Q: What does r²SCAN give for Si2GeSn (R3m, rhombohedral) (+2.4% equibiaxial strain in (0001), other strain components zero)?
A: The strain energy is 14.31 meV/atom and the average in-plane stress (σxx + σyy)/2 (tensile > 0) is 3.821 GPa.

Q: What does rigid-ion Morse (force field) give for zirconia (Pca2_1, orthorhombic) (+2.4% [001]/[010] shear strain)?
A: The strain energy is 2.908 meV/atom and the shear component of the stress tensor is 3.403 GPa.

Task: estimate the PET-OMat-S (machine-learned potential) result for GaAl3N4 (C2/m, monoclinic) (under biaxial strain of -1% in the (001) plane).
Answer: strain energy 2.872 meV/atom and average in-plane stress (σxx + σyy)/2 (tensile > 0) -5.325 GPa

Task: estimate the CHGNet 0.3.0 (machine-learned potential) result for niobium arsenide (I4_1md, tetragonal) (under biaxial strain of -1% in the (110) plane).
Answer: strain energy 1.691 meV/atom and average in-plane stress (σxx + σyy)/2 (tensile > 0) -1.500 GPa